Calculated properties

| Compound | Symmetry | Case | Theory | Remark | Result |
|---|---|---|---|---|---|
| FeRh2Ag | P4/mmm | - | DFT-PBEsol | not the ground state | volume per atom 14 Å^3/atom |
| C6H4INO2 | P-1 | external pressure of 1.5 GPa | HSE06+BSE | - | Eb (lowest direct exciton) 0.904 eV; E_opt (first bright exciton) 2.690 eV |
| Cd2LuSbO6 | C2/m | - | PBEsol+D3 | - | electron effective mass 0.24 m₀ |
| C4Br4S3 | P-1 | biaxial ε∥ = -0.75%, (010) plane | r2SCAN+D3(BJ) | - | volume per atom 23 Å^3/atom |
| Zr8MnNi | C2/m | +1.5% uniaxial strain along [010] | DFT (LDA) | - | density of states N(E) averaged over approximately EF ± 0.2 eV 1.280 states/eV per atom |
| InGaAl5As7 | R3m | same cell size and shape as InGaAl5P7 | PET-OMAD-S (machine-learned potential) | - | elastic stiffness c44 26.69 GPa; Poisson's ratio (Voigt–Reuss–Hill average) 0.365; polycrystalline longitudinal sound velocity 5.578 km s⁻¹; shear sound speed (polycrystalline) 2.572 km s⁻¹; Debye temperature from elastic constants 312.4 K |
| Ti2CoAl3 | P63/mmc | - | PET-OMat-S (machine-learned potential) | without LO-TO splitting | highest-frequency Γ mode without LO–TO splitting 517 cm^-1 |
| MgMnCl6 | P312 | - | DFT-PBEsol | - | volume per atom 20 Å^3/atom |
| Sc6S2Se2Te5 | C2/m | - | r2SCAN+D3(BJ) | - | calculated direct band gap 0.957 eV |
| CaWSe4 | I41/a | - | DFT-r2SCAN | - | median optical transition energy E_med 3.338 eV |
| Ca2AuO2Cl | R-3m | +2% biaxial strain in the (0001) plane | DFT-HSE06 | - | a-axis length 3.839 Å; c 27.62 Å; mass density 4.870 g/cm3; avg. NN distance rNN 2.268 Å; shortest bond length from Ca to its first coordination sphere 2.282 Å; first-shell Ca bond distance (max.) 2.282 Å |
| SiC2N4 | Pn-3m | biaxial ε∥ = +3.6%, (111) plane | DD-PBE0 | - | onset of the high-absorption region (α ≥ 10/μm) 7.559 eV; R(589 nm) 4.514 %; n at 589 nm 1.540; k (589 nm) 0.000; n at 193 nm 1.825; k (193 nm) 0.000 |
| BaPbHgO2Cl2 | Cm | - | DFT-PBEsol | doubtful: two programs disagree under PBEsol | orientationally averaged effective hole mass (harmonic average) 2.271 m₀ |
| NaCuPS4 | I-4 | - | WC | doubtful: the run may have ended in a false, metastable or unconverged electronic or spin state | density of states N(E) averaged over approximately EF ± 0.2 eV 0.690 states/eV per atom; highest spin moment of any atom 0.000 μ_B |
| Ca5Se4Te | I4/m | - | DFT (LDA) | doubtful | electron effective mass 0.35 m₀ |
| C14H24Ge2 | C2/m | external pressure of 1 GPa | sX-LDA | - | calculated direct band gap 5.171 eV |
| VS2 | Pa-3 | - | DFT (LDA) | doubtful: this method may have relaxed the cell to another structure than the given one | bulk modulus B0 136 GPa |
| ZrNbPd12Sb2 | I4/mmm | under uniaxial strain of -0.8% in the [100] direction | DFT-PBEsol | - | density of states N(E) averaged over approximately EF ± 0.4 eV 0.497 states/eV per atom; elastic strain energy 0.404 meV/atom; axial stress under uniaxial loading (tensile positive) -1.014 GPa |
| MnP2 | P6/mmm | - | DFT-PBEsol | not the ground state | density of states N(E) averaged over approximately EF ± 0.4 eV 0.838 states/eV per atom; highest spin moment of any atom 2.809 μ_B |
| TiCo2Al5 | P2/m | - | DFT-PBEsol | without LO-TO splitting | highest-frequency Γ mode without LO–TO splitting 447 cm^-1 |
| YLuAu4O8 | I-4 | same cell size and shape as YLuCu4O8 | DFT-r2SCAN | - | avg. NN distance rNN 2.039 Å; avg. NN distance at the Au site (4 neighbors) 2.015 Å |
| Cl3F | Cmc21 | - | HSE06+D3 | - | calculated direct band gap 4.580 eV; orientationally averaged effective hole mass (harmonic average) 4.989 m₀ |
| Be2Zn2STe3 | R3m | +3.38% shear strain between [11-20] and [0001] | PET-MAD-S 1.6 (machine-learned potential) | - | elastic strain energy 2.526 meV/atom; τ 1.019 GPa |
| ZnCdHg3S2Te3 | Pm | +0.5% biaxial strain in the (001) plane | MACE-MPA-0 (machine-learned potential) | - | volume per atom 32 Å^3/atom |